Ir3Pt (P63/mmc), (0001) surface, 9.0 Å film by PET-MAD-S 1.6 (machine-learned potential) => γ_surf 2.19 J m⁻²
Sr3Zn4Sb4 (C2/m, no. 12), neutral Sb-on-Zn antisite defect (Sb_Zn), pure-element reservoirs, 33-atom supercell by GGA-PBEsol => E_form -0.01 eV
(110)-oriented zinc-blende aluminium arsenide surface (F-43m, no. 216), d_slab = 12.2 Å by PBE+D3(BJ) => ionization energy 5.32 eV [experimental value: AlAs (F-43m): ionisation energy 6 eV]
(11-20)-oriented HgZnS2 surface (P3m1, no. 156), d_slab = 7.9 Å by revPBE (remark: doubtful: it includes the strain energy of another functional's geometry) => γ_surf 0.07 J m⁻²
SrAl4 (I4/mmm, no. 139), La atom occupying a Sr lattice site (La_Sr), on 1 of 5 sublattice sites by GGA-PBEsol => energy of substitution -0.52 eV
MgZnO2 (Amm2, no. 38), Ga atom occupying a Zn lattice site (Ga_Zn) (site 3 of 3), on 1 of 6 sublattice sites by PBEsol+D3(BJ) (remark: doubtful: it includes the strain energy of another functional's geometry) => energy of substitution 1.13 eV
Al4PAs2Sb (Pmm2), neutral Sb vacancy, 32-atom cell by GGA-PBE (remark: doubtful: the result may have an error that comes from the set-up or the analysis) => maximum site-projected spin moment 0.059 μ_B
(110)-oriented AuCuCd2Pb2 surface (F222, no. 22), d_slab = 4.8 Å by revPBE+D3(BJ) (remark: doubtful: it includes the strain energy of another functional's geometry) => γ_surf 1.07 J m⁻²